3C-silicon carbide (space group F4̄3m), B dopant on a C site, 3C polytype, charge +1, spin 1, about C3v symmetry, nucleus: B with 4 Si at 1.93 to 2.02 Å, part of the defect and with the most spin by r²SCAN on HSE06 geometries (remark: the ground state is unsure) => quadrupole coupling eQVzz/h of ¹¹B -1.87 MHz, net spin on the atom (in its Voronoi cell) 0.542 electrons
cubic boron nitride, interstitial B, charge +2, spin 1/2, about C3v symmetry, nucleus: B with 4 N at 1.53 to 1.60 Å, 2.33 Å from the atom with the most spin, mean of 3 alike by HSE06 (remark: this charge is never the stable one) => quadrupole coupling eQVzz/h of ¹¹B 0.99 MHz, field-gradient asymmetry η 0.67, net spin on the atom (in its Voronoi cell) 0.023 electrons, net s spin on the atom (in its PAW sphere) 0.004 electrons, net p spin on the atom (in its PAW sphere) 0.013 electrons
low quartz (silica), Cu-B pair (Cuᵢ–B_Si), charge +1, spin 1/2, about C1 symmetry, nucleus: B with 4 O at 1.39 to 1.59 Å and 1 Cu at 2.53 Å, part of the defect, 2.53 Å from the atom with the most spin by r²SCAN on HSE06 geometries => quadrupole coupling eQVzz/h of ¹¹B -1.74 MHz, net spin on the atom (in its Voronoi cell) -0.003 electrons
silicon, Cr-B pair (Crᵢ–B_Si), charge 0, spin 5/2, about C3v symmetry, nucleus: B with 4 Si at 2.07 to 2.17 Å and 1 Cr at 2.25 Å, part of the defect, 2.25 Å from the atom with the most spin by HSE06 => quadrupole coupling eQVzz/h of ¹¹B -0.64 MHz, field-gradient asymmetry η 0.00, net spin on the atom (in its Voronoi cell) 0.065 electrons, net s spin on the atom (in its PAW sphere) -0.006 electrons, net p spin on the atom (in its PAW sphere) 0.012 electrons
gallium nitride, N-B pair (Nᵢ–B_Ga), charge 0, spin 1/2, about Cs symmetry, nucleus: B with 4 N at 1.50 to 1.65 Å, part of the defect, 1.5 Å from the atom with the most spin by r²SCAN on HSE06 geometries => quadrupole coupling eQVzz/h of ¹¹B -0.56 MHz, net spin on the atom (in its Voronoi cell) -0.004 electrons
beta-silicon nitride, H-B pair (Hᵢ–B_Si), charge -1, spin 1/2, about C1 symmetry, nucleus: B with 4 N at 1.60 to 1.62 Å, part of the defect, 2.94 Å from the atom with the most spin by r²SCAN on HSE06 geometries (remark: this charge is never the stable one) => quadrupole coupling eQVzz/h of ¹¹B -0.30 MHz, net spin on the atom (in its Voronoi cell) 0.000 electrons
sinoite (disilicon dinitride oxide), H-B pair (Hᵢ–B_Si), charge -1, spin 1/2, about C1 symmetry, nucleus: B with 1 O at 1.48 Å and 3 N at 1.59 to 1.61 Å, part of the defect, 2.97 Å from the atom with the most spin by HSE06 (remark: this charge is never the stable one) => quadrupole coupling eQVzz/h of ¹¹B 0.25 MHz, field-gradient asymmetry η 0.58, net spin on the atom (in its Voronoi cell) 0.000 electrons
aluminum nitride, vacancy-B pair (V_Al–B_Al), charge 0, spin 3/2, about C1 symmetry, nucleus: B with 4 N at 1.59 to 1.67 Å, part of the defect, 1.59 Å from the atom with the most spin by r²SCAN on HSE06 geometries => quadrupole coupling eQVzz/h of ¹¹B -0.37 MHz, net spin on the atom (in its Voronoi cell) -0.015 electrons